r2SCAN+D3(BJ) run on VRh3 [Pm-3m], (311) surface, 6.8 Å film finished: electronic density of states near the Fermi level (within about 0.2 eV) = 1.061 states/eV per atom
PBEsol run on MgIr2Sn2, slab model of the (10-10) surface, roughly 12 angstroms thick, using the ordered phase's crystallographic axes finished: a = 4.461 Å, lattice constant b = 5.408 Å, nearest-neighbor distance averaged over all atoms = 2.637 Å, distance between the outermost atomic planes = 10.29 Å
HSEsol run on GaB2P3 [Cm], arsenic incorporated on the phosphorus sublattice (AsP) (site 2 of 6), 1 of 12 replaced finished: calculated largest eigenvalue gap in the neighborhood of the Fermi level = 0.869 eV, calculated highest occupied to lowest unoccupied eigenvalue gap = 0.869 eV
PBEsol run on Mg2CuGaS4 [I-42m], P substituting for S, 1 in 16 (remark: doubtful) finished: net spin magnetic moment per cell = 0.333 μB, maximum atom-resolved spin moment = 0.104 μB